DFT results

rev-vdW-DF2 predicts that orthorhombic SeSn in Pnma has a density of 6.02 g/cm³ and an energy above competing phases of -93 meV/atom. In the lab, it shows a density of 6.18 g/cm³ (orthorhombic).
r2SCAN gives orthorhombic GdRu₂Si in Cmcm a density of 9.66 g/cm³, an energy above competing phases of 176 meV/atom, a cohesive energy of 5.83 eV/atom and a states at Fermi level of 0.77 per eV per atom.
r2SCAN predicts that tetragonal Ba₃CrO₅ in I4/mcm has a net magnetic moment of 0.0 μB per atom.
r²SCAN+rVV10 gives Ca2Rh in Fm-3m a net magnetic moment of 0.0 μB per atom.
r2SCAN predicts that tetragonal Au₅Na₂Sn₃ in P4̄m2 has a volume of 23 Å³ per atom.
HSEsol predicts that Hf3ZrO8 in I-42m has a calculated band gap of 6.0 eV.
r²SCAN+D4 predicts that 1T-Te₂Zr in P3̄m1 has a net magnetic moment of 0.0 μB per atom.
r²SCAN+U, at the ground state's structure predicts that monoclinic I₄NaY in P2/m has an estimated depth of Ce³⁺'s 5d level below the conduction band of 0.65 eV.
r2SCAN predicts that monoclinic CsN₂O₆ in C2/c has a density of 2.80 g/cm³, an energy above competing phases of 51 meV/atom and a cohesive energy of 3.64 eV/atom.
r²SCAN+rVV10 gives Mg3TiIn8Sn4As16 in I-4m2 a largest atomic moment of 1.26 μB, a magnetisation of 0.00 T and a lead of parallel spins over the best other order of -9 meV per magnetic atom.
r2SCAN predicts that orthorhombic CNbV₂ in Cmcm has a density of 7.25 g/cm³, an energy above competing phases of 27 meV/atom, a cohesive energy of 6.27 eV/atom and a states at Fermi level of 0.43 per eV per atom.
r²SCAN with spin-orbit coupling gives tetragonal Ga₂PSb in I4̄2d a valley splitting of the valence edge in r2SCAN of 0.000 meV.
r²SCAN, against HSE06's band edges gives a boron dopant on a silicon site in hexagonal O₂Si in P6₂22 a defect's deepest level, from the nearer band edge of 3.23 eV, a defect's acceptor level, above the valence-band top of 3.23 eV, a defect's classical barrier to capture of 0.36 eV and a peak energy of the acceptor's emission of 1.86 eV.
r²SCAN+rVV10 gives rhombohedral Mg₂SSe in R3m a formation energy of -1.5 eV per atom.
r²SCAN+U gives monoclinic Cu₁₆O₂₄Sr₇Ti in C2 a formation energy of -1.6 eV per atom.
the study of a molecule's splitting in DFT (r²SCAN, on a path from the gas that only a learned potential relaxed) gives rhombohedral Hf₄N₃(101̄1) in R3m (remark: on the first side of (10−11)) a barrier to splitting gaseous H2O in r2SCAN of 0.00 eV.
r2SCAN gives tetragonal IrSi₃Th in I4mm a volume of 18 Å³ per atom.
r²SCAN, for its lowest face predicts that monoclinic B₂La₅N₆ in C2/m has a surface energy of 0.98 J/m² and a work function of 1.64 eV.
HSE06+D3 predicts that tetragonal AsBiGa₂ in I4̄2d has a formation energy of -0.2 eV per atom.
DD-r²SCANH with spin-orbit coupling predicts that trigonal MgSe₅Zn₄ in P3m1 has an excess of the least direct gap over the band gap by DD-r2SCANH of 0.00 eV.
r2SCAN gives tetragonal GeS₄Si in I4̄ a strongest Raman line above 50 cm⁻¹ of 305 cm⁻¹, a scattering efficiency of the strongest Raman line above 50 cm⁻¹ of 1744.8 10⁻⁹ per cm and steradian, a scattering efficiency of all the Raman lines above 50 cm⁻¹, longitudinal ones aside of 2883.3 10⁻⁹ per cm and steradian, a share of the strongest Raman line in the spectrum's area of 61 % and a highest vibration at Γ, without the longitudinal shift of 527 cm⁻¹.
r2SCAN gives B2 SbU(221) a surface energy of 0.8 J/m².
r2SCAN predicts that AgNbO3 in Cmcm has a calculated band gap of 1.4 eV. Experiment gives AgNbO3 (phase not stated) a band gap of 2.9 eV.
r2SCAN gives interstitial boron in hexagonal Cu₃Si in P6₃/mmc a binding energy of one added B atom of -2.23 eV, a volume that one added B atom takes up of 10.7 Å³ and a change of the cell's net moment with one B atom added of 0.00 μB.